Computed values

- tetragonal NaBaP in P4/nmm: PET-OMat-S (machine-learned potential) heat of formation -0.76 eV per atom
- monoclinic HfZrSnS6 in Cm: LDA mean atomic volume 21.5 A^3/atom